Calculated properties

## diamond cubic Si (space group Fd-3m), Pt on Si's site next to interstitial Na, charge -1, atom: Na with 9 Si at 2.51 to 2.85 Å and 1 Pt at 2.67 Å, part of the defect
HSE06 ΔSCF on r2SCAN geometries results
remark: such values missed their lab check, which had only other elements; the ground state's spin is unsure; one k-point can split like atoms by about 0.3 eV
core-level Na 1s binding-energy shift (relative to interstitial Na at charge +1): -0.87 eV

## sphalerite (ZnS), Na substituting for Zn next to a vacancy on the S sublattice, charge +1, atom: Na with 3 S at 2.63 Å, part of the defect
PBEsol ΔSCF on r2SCAN geometries results
remark: such values missed their lab check, which had only other elements
core-level Na 1s binding-energy shift (relative to Na on Zn's site at charge -1): 2.36 eV